Calculated properties

crystal, space group, method, remark, B_0 [GPa]
tetragonal TaMoGa, I4mm, HSE06, -, 208
monoclinic La4Se3SPo2, Cm, r2SCAN, -, 50
tetragonal LaCo2SnSi, I4mm, PBEsol, -, 114
SnHgSe2, P63mc, rVV10, -, 30
tetragonal CaCu2Si2N, I4/mmm, PBEsol, -, 116
cubic NaAgS, F-43m, PET-OMAD-S (machine-learned potential), -, 43
Mg4SiGeO8, F-43m, PBEsol, -, 176
tetragonal Hf3Ru2Ir, P4/mmm, SevenNet-l3i5 (machine-learned potential), -, 214
SnPb3Ge8, Cm, MACE-MPA-0 (machine-learned potential), -, 46
rhombohedral Nb3ReS8, R3m, rVV10, -, 55
cubic Sr4Te3S, Pm-3m, PBEsol, -, 38
tetragonal ScTa2Al4, I4/mmm, PBEsol, -, 130
monoclinic Mg4Te3S, Cm, PBEsol, -, 39
SrAuZnGa, R3m, HSE06, -, 51
rhombohedral LiAgTa2O6, R3, MACE-MPA-0 (machine-learned potential), -, 112
B5N2P2As, I-4m2, PBEsol, -, 205
trigonal Ti6N, P-31m, PBEsol, -, 140
hexagonal HfSc2B6, P6/mmm, HSE06, -, 221
LaMn2Ga2, I4/mmm, PBEsol, not the ground state, 85
hexagonal BiTeF, P63mc, LDA, -, 39
rhombohedral HfTeCl2, R3m, PBEsol, -, 78
trigonal Hf3Zr2S6Se4, P3m1, rVV10, -, 38
orthorhombic ScHgGaAl, Pmmm, PBEsol, -, 88
Ti2MoS5Se, Cm, rVV10, -, 50